DFT results

Task: estimate the HSE06 result for a (110)-oriented surface of BeHgS2 (space group Pna2_1) (S termination above Be, from the bulk band edges).
Answer: electron affinity 3.98 eV